r²SCAN gives platinum palladium vanadium silicide (PtPdV₆Si₄) [#6] an avg. 1NN shell distance (V site) of 2.712 Å.